Computed values

compound  system  method  remark  ΔE$_r$ averaged over coverage from 0 to this value [eV]
originally adsorbate-free Ge(100) with buckled dimer rows in p(2×2) order, with 9.4 S nm⁻² added by adsorption  reaction H2S(g) → S(surface) + H2(g), 1.28 nm^2 surface supercell  RPBE//r2SCAN+rVV10  r2SCAN+rVV10 missed its lab check on metals; a rebuilt layer, which a real surface needn't reach  -0.42
initially bare Si(111), with adatoms and rest atoms (2×2), after adsorbing 15.6 Cl per nm²  reaction Cl(g) → Cl(surface), 1.53 nm² cell  r2SCAN+rVV10  this method missed its lab check on metals; a rebuilt layer, which a real surface needn't reach  -3.36